Computed values

Pd₂CoLa₃Mg₃ (P6̄2m)
functional: PET-OMat-S (machine-learned potential)
formation energy: -0.45 eV per atom

GaBSb₂ (Aem2)
functional: r2SCAN+rVV10
formation energy: 0.48 eV per atom

TlDySe₂ (R3̄m)
functional: PBEsol
formation energy: -1.33 eV per atom

Cs2CoF6 (Fm-3m)
functional: r2SCAN
formation energy: -2.51 eV per atom

NbHf2TaSi4 (Pmmm)
functional: r2SCAN
formation energy: -0.34 eV per atom

Ti2InN (R-3m)
functional: MACE-MPA-0 (machine-learned potential)
formation energy: -1.10 eV per atom

In₂RbCsBr₄ (C2), ordered, space group C2, 67% unlike pairs
functional: PET-MAD-S 1.6 (machine-learned potential)
formation energy: -1.47 eV per atom

Hf2TaWCr8 (P-4m2)
functional: HSE06
formation energy: 0.68 eV per atom